First-principles data

Ge(100)-(2×1) with the dangling bond of every dimer atom saturated by one H, O atom (in HO3Ru; bonded to Ru, and to Ge of the surface) of reacted RuO4 (split into GeHO3Ru (with GeH from the slab, on Ge) and O (on Ge)), adsorbed at a surface density of 0.78 × 10¹⁴ per cm²; r²SCAN ΔSCF on r²SCAN+rVV10 geometries (remark: its lab check passed, but had no case like this; other products may be lower; less sure, as electrons probably drifted into a level that the hole pulls down); core-level O 1s binding energy (from the vacuum level of the adsorbate-free surface, calibrated to one measured line): 533.93 eV
3-atom iron nucleus on the clean GaAs(110) surface, lowest-energy 3D or upright configuration; r²SCAN+rVV10 (remark: an atom lies within the surface); shortest Fe-Fe distance within the cluster: 2.28 Å; shortest distance to a surface Ga atom: 2.42 Å; net Bader charge on the cluster: 1.07 e; net Hirshfeld spin moment on the cluster: 9.1 μB; adhesion energy against the free cluster frozen in this shape (positive if bound): 5.39 eV
Mn at the Σ5 (001) twist grain boundary in fcc Cu, substituting for Cu, 1.56 solute atoms per nm²; r²SCAN + Landauer transport (remark: this method missed its lab check on pure metals' clean boundaries; what a magnetic solute adds depends strongly on the functional; may not be converged); specific resistance of one spin channel alone (spin up): 0.319 fΩ m²; specific resistance of one spin channel alone (spin down): 0.469 fΩ m²
monoclinic hafnium oxide (#14), Ca-vacancy pair (CaHf–VO), O site, CN = 3 (Hf), d_avg = 2.08 Å, M = 0 μB (q = 0), 1 μB (q = -1), metastable at q = -1; DD-r²SCAN (remark: such values missed their lab check); relaxation energy (charge 0, from the geometry of charge -1): 1.39 eV; Huang Rhys factor (charge 0, from the geometry of charge -1): 44; effective phonon energy (charge 0, along the 0/-1 configuration coordinate): 27 meV; relaxation energy (charge -1, from the geometry of charge 0): 1.40 eV; Huang Rhys factor (charge -1, from the geometry of charge 0): 42; effective phonon energy (charge -1, along the 0/-1 configuration coordinate): 29 meV
β-phase Si3N4 (0001) surface functionalized with NH2 at 6.0 groups/nm² and NH at 6.0 groups/nm², etch step (*N)2Si(OH)2 + HF(g) → (*N)SiF(OH)2 + *NH (HF breaking the Si-N back bond; once the site has reacted with 1 H2O; the site also has a dative bond to *NH2), periodic slab with a lateral area of 1.50 nm²; transition-state theory on rev-vdW-DF2//r²SCAN+rVV10 (remark: r2SCAN+rVV10 missed its lab check on barriers; a higher saddle may lie on the way; a lower path may exist; includes the relief of any strain from the step before); log10 of the rate of crossing the barrier in s⁻¹ (from the gas at 1 Torr, per free site, 250 °C): -1.8; log10 of the rate of crossing the barrier in s⁻¹ (from the gas at 1 Torr, per free site, 600 °C): 0.0; log10 of the rate constant of crossing the barrier in s⁻¹ (from the adsorbed state, 25 °C): -8.0; log10 of the rate constant of crossing the barrier in s⁻¹ (from the adsorbed state, 250 °C): 0.8; log10 of the rate constant of crossing the barrier in s⁻¹ (from the adsorbed state, 600 °C): 5.6
H_i in a-In-Sn-O (In:Sn = 9:1); HISS (remark: a learned potential made the glass; not checked against measurements; leaves out levels buried in the valence band; some of its traps are shallow in r2SCAN, and may ionise in a larger cell); standard deviation over sites of the filled Kohn-Sham defect level (charge -1, as a hydroxyl beside two trapped electrons): 0.61 eV
bare Cu2O(111), reaction Cu* + HCl(g) + 2 pyridine(g) → Cu vacancy holding 1 H + CuCl(py)2(g) (py = pyridine) at a top Cu atom (originally bonded to 1 O), 1.24 nm² cell; RPBE//r²SCAN+rVV10 (remark: not checked against measurements; its electronic state is in doubt); overall reaction energy per atom removed: -1.02 eV
amorphous In-Ga-Zn oxide (In:Ga:Zn = 5:1:6), O atom (bonded to 2 In and 1 Zn; 3.18 Å from the defect) at an O vacancy (charge +2; the missing O was bonded to 2 In and 1 Ga; nearest metals Ga at 1.8 Å, In at 2.4 Å, In at 2.6 Å, Zn at 3.2 Å and In at 3.5 Å); DFT (r2SCAN) (remark: not checked against measurements; a learned potential made the glass; without the cell's charged background, about 0.2 eV higher per unit of positive charge; with the core hole its sign may differ); initial-state O 1s binding-energy shift (relative to its element's mean in the defect-free film): 0.72 eV; initial-state O 1s binding-energy shift (relative to the same atom without the defect): 0.34 eV
amorphous In-Ga-Zn oxide (In:Ga:Zn = 2:1:3), O atom (bonded to 2 In, 1 Ga and 1 Zn; 3.84 Å from the defect) at interstitial H (charge -1; as H on metal; nearest metals Zn at 1.9 Å, In at 1.9 Å, Zn at 2.1 Å, Zn at 2.2 Å and In at 3.4 Å); HSE06 on r²SCAN geometries (remark: such values missed their lab check; a learned potential made the glass; usually not the lowest form at this charge; includes a lasting rearrangement of the glass); quadrupole coupling C_Q of ¹⁷O: 1.94 MHz
the gas-phase dissociative electron attachment e⁻ + MoO2(NH2)(iPr-amd) → MoO(NH2)(iPr-amd) + O⁻, iPr-amd: N,N'-diisopropylacetamidinato; B2GP-PLYP-D3(BJ)//ωB97X-D3(BJ) (remark: not checked against measurements); thermochemical threshold energy at 0 K: 4.70 eV
HfO2 (polar orthorhombic, Pca2_1) with La on 6.25% of cation sites and O-site vacancies of which 1.56% of O sites are compensating and 1.56% uncompensated, 0 GPa, one Hf30La2O62 quasirandom supercell, spatially uniform +P to −P switching, tetragonal pathway; DFT-PBEsol (remark: not checked against measurements; the tetragonal structure is distorted); switching barrier: 69.5 meV per formula unit; energy of the reversed state relative to the start, with the dopants left in place: 48.2 meV per formula unit; spontaneous polarization (half the charge switched along c): 44.2 μC/cm²
gas-phase dissociation Co(vtms)(CO)2(NO) → Co(vtms)(CO)2 + NO, vtms: vinyltrimethylsilane; PBE0-D3(BJ)//ωB97X-D3(BJ) (remark: not checked against measurements); bond dissociation energy at 0 K: 1.32 eV
the aqueous cleavage of the Ge-Si bond of GeH2-Si on an edge of a ten-atom cage cut from silicon and capped with H, as on a (100) face, with Si elsewhere (a cluster model of SiGe) by OH⁻, 3 further explicit waters, etchant at 1 mol/L, direct path with no adduct; r²SCAN-D4/SMD//B3LYP-D4 (remark: this method missed its lab check; the change with temperature is unreliable; ωB97M-V's barriers for Ge and SiGe are far above those from measured etch rates); log10 of the Eyring rate per bond in s⁻¹ (80 °C, 1 mol/L of etchant): -4.0
insertion reaction BBr3 + SiHCl → BBr2SiHBrCl in the gas phase; ωB97X-D3(BJ); B-Br distance (reacting bond in the first reactant): 1.89 Å; B-Br Mayer bond order (reacting bond in the first reactant): 1.38; Hirshfeld charge on the B in the first reactant: 0.09 e
single Sc atom on freestanding 1H-MoTe2 monolayer with an Te divacancy formed by removing the top and bottom Te atoms of one column; r²SCAN+rVV10 (remark: this method missed its lab check; at its deepest site the atom has taken the place of one Mo, which it pushed off); binding energy (at its deepest site, against the free atom, positive if bound): 4.88 eV; energy relative to bulk Sc (at its deepest site): -0.68 eV; energy relative to an adatom on the pristine sheet (at its deepest site): -3.02 eV
reactant complex (RC) of Mo(N(CH3)2)4 + HCOOH → Mo(N(CH3)2)3(HCOO) + HN(CH3)2, a gas-phase protolysis, spin singlet; ωB97X-D3(BJ); Mo-N distance (bond that the reaction breaks): 1.98 Å; Mo-N Mayer bond order (bond that the reaction breaks): 0.76; H-O distance (bond that the reaction breaks): 1.03 Å; H-O Mayer bond order (bond that the reaction breaks): 0.83; Mo-O distance (bond that the reaction forms): 3.73 Å; Mo-O Mayer bond order (bond that the reaction forms): 0.00
initially bare α-MoO3(010), after replacing 1.5 O per nm² by 2 Cl each, reaction O(surface) + Cl2(g) → 2 Cl(surface) + 1/2 O2(g), 1.29 nm² cell; RPBE//r²SCAN+rVV10 (remark: not checked against measurements; a rebuilt layer, which a real surface needn't reach; the slab may be too thin); mean reaction energy (from zero up to this coverage): 1.42 eV
corundum (alumina), Ta substitutional on Al (TaAl), charge 0, spin 1, about C3 symmetry, nucleus: Al with 6 O at 1.84 to 1.97 Å, 2.85 Å from the atom with the most spin, mean of 3 alike; PBEsol on HSE06 geometries (remark: the isotropic part lacks core polarization); isotropic ²⁷Al hyperfine coupling a: 2.39 MHz; axial ²⁷Al hyperfine coupling b (A∥ = a + 2b): 0.72 MHz
F-decorated V_N near the interface between Si3N4 and the polar GaN surfaces, interface 1, GaN (0001) (Ga face)/amorphous Si3N4, d = 1.5 Å into the Si3N4; DFT (r2SCAN) (remark: one site in one model; the defect moves or rebonds away from this site; not checked against measurements); passivation reaction energy (negative if exothermic) exchanging atoms with F2 molecules (Fermi level at mid-gap of GaN): -4.33 eV; passivation reaction energy (negative if exothermic) from HF, releasing 1/2 H2 (Fermi level at mid-gap of GaN): -1.51 eV
Ba-doped polar orthorhombic Hf0.5Zr0.5O2 (Pca2₁) with Ba on 6.25% of cation sites and charge-compensating vacancies on 3.12% of O sites, in-plane lattice fixed to the polar phase's (001) plane at +2% biaxial strain, most stable orientation of this phase, one Hf15Zr15Ba2O62 special quasirandom structure; r²SCAN+rVV10 (remark: not checked against measurements); energy relative to the polar Pca21 film: -18.8 meV per formula unit
Al3 Ni2 (#164), Ru solute, chemical-potential range limited by precipitation of the pure elements or by vacancies forming spontaneously, without other compounds as competing phases; RPBE on r²SCAN geometries (remark: the same calculation in r2SCAN missed its lab check; this route is in doubt); equilibrium activation energy of diffusion by Ni vacancies, from its most stable site (Ni-rich): 4.31 eV; equilibrium activation energy of diffusion by Al vacancies, from its most stable site (Ni-rich): 3.17 eV; equilibrium activation energy of diffusion by Ni vacancies, from its most stable site (Al-rich): 2.82 eV; equilibrium activation energy of diffusion by Al vacancies, from its most stable site (Al-rich): 6.64 eV
C (Fd-3m), Ru on C's site, charge -1, spin 1/2, about C3v symmetry, nucleus: C with 4 C at 1.50 to 1.56 Å and 1 Ru at 2.47 Å, 2.47 Å from the atom with the most spin, mean of 3 alike; hybrid DFT (HSE06); isotropic ¹³C hyperfine coupling a: -9.97 MHz; axial ¹³C hyperfine coupling b (A∥ = a + 2b): -0.70 MHz; net spin on the atom (in its Voronoi cell): 0.008 electrons; net s spin on the atom (in its PAW sphere): -0.002 electrons; net p spin on the atom (in its PAW sphere): -0.007 electrons
initially clean anatase TiO2(001) after adsorption of 7.0 HBr/nm², lateral cell area of 1.28 nm²; r²SCAN+rVV10 (remark: a rebuilt layer, which a real surface needn't reach; the starting surface has a lower form); highest occupied level of the slab's upper half (relative to vacuum): -7.62 eV; lowest unoccupied level of the slab's upper half (relative to vacuum): -5.43 eV
molecular N2 interstitial defect in amorphous GaZnO (Ga/Zn = 5/1); HSE06 (relaxed in HSE06) (remark: a learned potential made the glass; not checked against measurements; a lower hop is often missed; one hop doesn't show how mobile it is); standard deviation over sites beside voids of the lowest single-hop barrier (charge 0, N2 moves to another place): 0.87 eV